Calculated properties

At the r2SCAN on r2SCAN+rVV10 geometries level, a surface F atom (bonded to Al; 0.1 Å below the adsorbate-free surface's top heavy atom; one of 3 alike) beside reacted HBr (split into Br (on Al) and H (on F)) on AlN(0001) slab with three F adatoms per four first-layer Al atoms (coverage 1.00 per nm²) (remark: the slab has an unscreened polarization field; other products may be lower) shows a Q_Bader of F (ground state) of -0.86 e, a Q_Bader of F (final state, incl. core-hole charge) of -0.01 e and a spread of initial-state F 1s binding-energy shifts over like sites (maximum minus minimum) of 0.16 eV.
At the r2SCAN level, the Sr(Hf)-F(O) associate in m-hafnium dioxide (charge -1, on the O site with 3 Hf at 2.04 to 2.14 Å, atom: F with 2 Hf at 2.07 to 2.20 Å, 1 Sr at 2.30 Å and 3 O at 2.43 to 2.67 Å, part of the defect) shows a QTAIM atomic charge of F in the ground state of -0.79 e.
According to r2SCAN on r2SCAN+rVV10 geometries, an F atom (bonded to Mo, and to Mg of the surface; one of 4 alike) of intact adsorbed MoF6 on clean MgO(100) (coverage 0.71 per nm²) (remark: a bond of the surface opens; less sure, as electrons probably drifted into a level that the hole pulls down) has a Q_Bader of F (final state, incl. core-hole charge) of 0.00 e and a gain in QTAIM electron population of the adsorbate due to the core hole (exaggerates the charge transfer) of 0.34.